A neutral Ba vacancy in BaSrPt2As2 (P-3m1) (24-atom cell) was studied in DFT (PBEsol) (remark: doubtful), where its DOS near EF (about ±0.4 eV) equals 0.636 states/eV per atom.